Calculated properties

PBEsol gives Hf1 Lu2 O6 Sr1 [R3̄, #148] a c13 of 62.41 GPa, a c33 of 195.4 GPa, a c44 of 54.84 GPa, a polycrystalline Poisson's ratio ν (Hill average) of 0.279, a speed of sound (longitudinal, polycrystalline) of 5.134 km s⁻¹ and a S-wave velocity of the polycrystalline material of 2.841 km s⁻¹.